crystal & symmetry & system & theory & result & expt. \\
\hline
Nb2VMn6 & Cm & - & DFT (r2SCAN) & elastic shear modulus 84 GPa; elastic modulus 191 GPa & - \\
Zr$_{3}$Se$_{5}$ & P2$_{1}$, #4 & - & r2SCAN+rVV10 & volume per atom 24 Å^3/atom & - \\
Zr$_{2}$SiN$_{4}$ & P2$_{1}$/m, #11 & - & DFT (r2SCAN) & volumetric mass density 5.13 g/cm^3; cohesive energy 6.60 eV atom⁻¹ & - \\
Ba$_{2}$C & Fm$\bar{3}$m, #225 & - & DFT (r2SCAN) & magnetization M 0.0 μB/atom & - \\
1T-zirconium(IV) telluride & - & - & r2SCAN+rVV10 & volumetric mass density 6.20 g/cm^3; energy above the convex hull of competing phases -72 meV atom⁻¹; cohesive energy 4.72 eV atom⁻¹; Fermi-level density of states 0.20 per eV per atom & density = 6.38 g/cm³, cohesive energy = 4.58 eV per atom (heats of formation) \\
Be$_{2}$V(PO$_{4}$)$_{2}$ & P2$_{1}$/c, #14 & - & r2SCAN+U & volume per atom 10 Å^3/atom & - \\
Be$_{2}$AlO$_{2}$N & P3m1, #156 & - & DFT (r2SCAN) & ΔH$_{f}$ -2.4 eV atom⁻¹ & - \\
In2HfO5 & P-1 & - & DFT (r2SCAN) & ΔH$_{f}$ -2.5 eV atom⁻¹ & - \\
La$_{2}$MgSnTe$_{6}$ & Pmm2, #25 & - & r2SCAN+rVV10 & volumetric mass density 6.11 g/cm^3; energy above the convex hull of competing phases 22 meV atom⁻¹; cohesive energy 4.10 eV atom⁻¹; Fermi-level density of states 0.12 per eV per atom & - \\
Bi$_{2}$NiHfO$_{6}$ & P2$_{1}$/c, #14 & - & r2SCAN+U+rVV10 & volume per atom 14 Å^3/atom & - \\
In3O4 & C2/c & - & DFT (r2SCAN) & volume per atom 14 Å^3/atom & - \\
Na$_{2}$ZnSn & Cmcm, #63 & start: HSE06 & G0W0@HSE06 with spin-orbit coupling & energy margin of the class assignment at the G0W0 level 0.33 eV; signed inversion gap at the G0W0 level (negative when bands are inverted) 0.33 eV; lasting inversion energy E$_{inv}$ at the G_0W_0 level 0.33 eV & - \\
Nb$_{2}$Se$_{3}$ & P6$_{3}$22, #182 & - & DFT (r2SCAN) & volumetric mass density 6.65 g/cm^3; energy above the convex hull of competing phases 5 meV atom⁻¹; cohesive energy 5.12 eV atom⁻¹ & Nb2Se3 (Mo2S3 type, P21/m): density = 7.012 g/cm³ (X-ray density, X-ray diffraction) \\
chalcopyrite ZnSiAs2 & I-42d & - & DFT (r2SCAN) & volumetric mass density 4.71 g/cm^3; energy above the convex hull of competing phases -107 meV atom⁻¹; cohesive energy 3.24 eV atom⁻¹ & density = 4.72 g/cm³ (chalcopyrite, 298 K, X-ray) \\
ScFe$_{2}$Ge & P6$_{3}$/mmc, #194 & (10$\bar{1}$3) surface & DFT (r2SCAN) & work function 3.8 eV & - \\
rubidium polyphosphate (RbPO$_{3}$) & R3m, #160 & (12$\bar{3}$2) surface & DFT (r2SCAN) & γ$_{surf}$ 0.2 J m⁻² & - \\